Crystal & Space group & System & Method & ⁶⁷Zn quadrupolar coupling constant C_Q [MHz] & Spin-up minus spin-down electron count in the atom's Voronoi cell [electrons] \\
\hline
wurtzite ZnO & P63mc & Li on Zn's site next to a vacancy of Zn, charge -2, spin 1/2, about C1 symmetry, nucleus: Zn with 4 O at 1.94 to 1.99 Å, 3.48 Å from the atom with the most spin & PBEsol on HSE06 geometries & -6.83 & 0.001 \\
InGaZnO4 & P2/m, No. 10 & (Ga_Zn–N_O) defect complex, Ga and Zn ordered in rows, charge +1, spin 1/2, on the O site with 2 Ga and 2 Zn at a mean 2.03 Å, about Cs symmetry, nucleus: Zn with 4 O at 1.93 to 2.02 Å, 2.55 Å from the atom with the most spin & DD-PBE0 on HSE06 geometries & 8.52 & 0.015 \\